Computed values

r2SCAN meta-GGA run on GdPd2Si [Pnma], (100) slab, 3.7 Å thin film finished: average DOS within approximately ±0.2 eV of the Fermi level = 0.575 states/eV per atom, spin polarization ratio near the Fermi energy = 21.10 %, maximum spin magnetic moment on a single atom = 7.111 μB
DFT (PBEsol) run on Ti5RhPd4 [P4/mmm] finished: average DOS within approximately ±0.2 eV of the Fermi level = 1.196 states/eV per atom, G_H = 59.74 GPa, Young's modulus (Voigt–Reuss–Hill average) = 161.4 GPa, elastic tensor component C11 = 248.2 GPa, elastic tensor component C12 = 127.2 GPa, elastic tensor component C13 = 152.3 GPa
HSE12s run on Cu6Zn5Al [Cmmm], (010) slab, 12.6 Å thin film finished: average DOS within approximately ±0.2 eV of the Fermi level = 0.248 states/eV per atom
HSE12s run on IrNiCu2 [P4mm] finished: average DOS within approximately ±0.2 eV of the Fermi level = 0.651 states/eV per atom, mean carrier speed at the Fermi energy = 3.945 10⁵ m/s
r2SCAN meta-GGA run on TiRh2Sn [I4/mmm], (100) slab, 4.1 Å thin film finished: average DOS within approximately ±0.2 eV of the Fermi level = 0.936 states/eV per atom
HISS run on Ba8Ca [I4/mmm] finished: average DOS within approximately ±0.2 eV of the Fermi level = 1.138 states/eV per atom
HSE03 run on Sc6MnAs2, (10-10) slab, ~12 Å thick, indexed on the ordered crystal's axes finished: average DOS within approximately ±0.2 eV of the Fermi level = 0.611 states/eV per atom
DFT (PBEsol) run on Hf3Ti3Ge2Si [P-62m], (10-10) slab, 12.1 Å thin film finished: average DOS within approximately ±0.2 eV of the Fermi level = 0.903 states/eV per atom
DFT (PBEsol) run on CaLaSi2 [Cmcm], (001) slab, 6.6 Å thin film finished: average DOS within approximately ±0.2 eV of the Fermi level = 0.409 states/eV per atom
SG4 run on NiBiTe [P3m1] finished: average DOS within approximately ±0.2 eV of the Fermi level = 0.422 states/eV per atom, mean carrier speed at the Fermi energy = 7.190 10⁵ m/s
HSE06 hybrid DFT run on CaAuIn [Pnma], (100) slab, 14.6 Å thin film finished: average DOS within approximately ±0.2 eV of the Fermi level = 0.400 states/eV per atom
DFT-LDA run on Ni3InAl2 [P4/mmm], (110) slab, 4.1 Å thin film finished: average DOS within approximately ±0.2 eV of the Fermi level = 0.784 states/eV per atom
OFR2 run on V4NiGa [Cmmm] finished: average DOS within approximately ±0.2 eV of the Fermi level = 0.715 states/eV per atom
r2SCAN meta-GGA run on SrNiSi2, (11-20) slab, thickness: approx. 10 Å, indexing: ordered cell, substitution: Pt for outermost Ni (remark: doubtful) finished: average DOS within approximately ±0.2 eV of the Fermi level = 0.389 states/eV per atom
HSE03 run on hcp Ba [P63/mmc], (10-10) slab, 11.3 Å thin film finished: average DOS within approximately ±0.2 eV of the Fermi level = 1.461 states/eV per atom
HSE06 hybrid DFT run on Hf2NbWC4 [C2/m], (010) slab, 4.7 Å thin film finished: average DOS within approximately ±0.2 eV of the Fermi level = 0.279 states/eV per atom
mTASK run on ZrIn2Ga [I4/mmm], (100) slab, 8.2 Å thin film finished: average DOS within approximately ±0.2 eV of the Fermi level = 0.629 states/eV per atom
GAM run on In8Al, (100) slab, approximately 10 Å thick, with Pb on the outermost In sites (remark: doubtful) finished: average DOS within approximately ±0.2 eV of the Fermi level = 0.548 states/eV per atom
DFT (PBEsol) run on Pd2Ni [Immm], (110) slab, 10.8 Å thin film finished: average DOS within approximately ±0.2 eV of the Fermi level = 1.619 states/eV per atom, spin polarization ratio near the Fermi energy = -75.69 %, maximum spin magnetic moment on a single atom = 0.951 μB
HSE03 run on Au2InSn, (11-20) slab, thickness: approx. 8 Å, indexing: ordered cell, substitution: Bi for outermost In finished: average DOS within approximately ±0.2 eV of the Fermi level = 0.380 states/eV per atom
r2SCAN meta-GGA run on PdAuAg, (100) slab, thickness: approx. 9 Å, indexing: ordered cell, substitution: Cd for outermost Ag finished: average DOS within approximately ±0.2 eV of the Fermi level = 0.357 states/eV per atom
r2SCAN meta-GGA run on HfMoN2 [Pnma], (100) slab, 8.1 Å thin film finished: average DOS within approximately ±0.2 eV of the Fermi level = 0.352 states/eV per atom
MS-PBEl run on Ag2Cu3 [R-3m], (0001) slab, 10.7 Å thin film finished: average DOS within approximately ±0.2 eV of the Fermi level = 0.292 states/eV per atom
WC run on W2Al, (11-20) slab, ~13 Å thick ({110} of the parent cubic lattice), outermost Al replaced by Pt finished: average DOS within approximately ±0.2 eV of the Fermi level = 0.732 states/eV per atom
DFT (PBEsol) run on NbRhAl2, (110) slab, thickness: approx. 8 Å, indexing: ordered cell, substitution: Cu for outermost Al finished: average DOS within approximately ±0.2 eV of the Fermi level = 0.897 states/eV per atom
r2SCAN meta-GGA run on WRh2Co, (100) slab, ~8 Å slab cut parallel to {0001} of the hexagonal parent structure, with Cu occupying the outermost Co sites (remark: doubtful: a missing or small moment may come from starting with too little spin, or none) finished: average DOS within approximately ±0.2 eV of the Fermi level = 0.706 states/eV per atom
vdW-DF3-opt1 run on Zr2B [R3m], (11-20) surface, 9.5 Å film (remark: doubtful: the cells may differ in a second way, such as a distortion that only some of them made, so their differences needn't come from the stated change) finished: average DOS within approximately ±0.2 eV of the Fermi level = 1.000 states/eV per atom
DFT (PBEsol) run on TaNiGa [I4mm] finished: average DOS within approximately ±0.2 eV of the Fermi level = 0.518 states/eV per atom, mean carrier speed at the Fermi energy = 4.711 10⁵ m/s, G_H = 78.69 GPa, Young's modulus (Voigt–Reuss–Hill average) = 208.2 GPa, elastic tensor component C11 = 280.6 GPa, elastic tensor component C12 = 145.6 GPa
r2SCAN-L run on BaIr2In5 [Immm] finished: average DOS within approximately ±0.2 eV of the Fermi level = 0.504 states/eV per atom
r2SCAN meta-GGA run on MgPd6Zn5 [Cmmm], (010) slab, 12.3 Å thin film finished: average DOS within approximately ±0.2 eV of the Fermi level = 0.392 states/eV per atom
DFT-LDA run on MgInAl [P4/nmm], (100) slab, 9.3 Å thin film (remark: doubtful) finished: average DOS within approximately ±0.2 eV of the Fermi level = 0.416 states/eV per atom
r2SCAN+rVV10 run on Ru2Co [P-6m2] finished: average DOS within approximately ±0.2 eV of the Fermi level = 0.919 states/eV per atom, spin polarization ratio near the Fermi energy = -11.91 %, maximum spin magnetic moment on a single atom = 1.739 μB